Simulation summary

Crystal & Space group & System & Theory & m$_{e}$* [m_0] \\
\hline
Ge$_{2}$N$_{2}$O & Cmc2$_{1}$ & -1% (010) biaxial strain & DFT-PBE & 0.32 \\